Simulation summary

[r2SCAN meta-GGA] F diffusion along the coincidence interface of Rh(111) with bcc Ta(110), 6:5 surface cells in registry, relative rotation 19.5°, tantalum strained by -0.4% and -2.4% (remark: this method missed its lab check; an idealized interface; the defect probably lies lower away from the interface): energy of the interstitial F above the most stable state of F there = 0.58 eV